Ba2PtPd (100) surface [P21/m], 11.4 Å thick by DFT-r2SCAN → work function Φ 2.58 eV
Ti4CrCN4 [R-3m], neutral missing C atom (v_C), supercell of 40 atoms by DFT-r2SCAN → density of states N(E) averaged over approximately E_F ± 0.4 eV 0.346 states/eV per atom, spin polarization ratio near the Fermi energy -12.70 %, total magnetic moment per cell 9.463 Bohr magnetons, largest single-site spin moment (m_max) 2.419 Bohr magnetons
AlB2-type MgB2 [P6/mmm], Zr substituting for Mg, 12.5% Zr by HSEsol → density of states N(E) averaged over approximately E_F ± 0.4 eV 0.155 states/eV per atom
BaIrIn2 [R3m], Sn substituting for In (site 2 of 2), 1 in 16 by DFT (LDA) → density of states N(E) averaged over approximately E_F ± 0.4 eV 0.549 states/eV per atom
FeAg6Cu2 [Fmmm] by PBEsol+DMFT → max. long-lived d moment (PM state) 2.709 Bohr magnetons, instantaneous d-shell moment (maximum over sites) 2.805 Bohr magnetons
YCo4Ni8 [C2/m], neutral Co on the Ni site (Co_Ni) (10-fold site), 26-atom host supercell, chemical potentials taken from the elemental phases by MS-B86bl (remark: doubtful: it includes the strain energy of another functional's geometry) → formation energy E_f 0.04 eV
ordered Cs0.5Rb0.5Cd0.5Hg0.5Sb [P3m1], neutral missing Cd atom (v_Cd), 24-atom host supercell, chemical potentials taken from the elemental phases by SevenNet-0 (machine-learned potential) → formation energy E_f 0.97 eV
CaZnPb, (10-10) thin film, about 12 Å thick, with indium in place of the outermost zinc by DFT-HSE06 → density of states N(E) averaged over approximately E_F ± 0.2 eV 0.415 states/eV per atom